{"formula": "MgIn2Ga", "sg": "I-4m2", "xc": "optB88-vdW", "remark": "doubtful: it includes the strain energy of another functional's geometry", "formation energy per atom [eV atom⁻¹]": -0.02}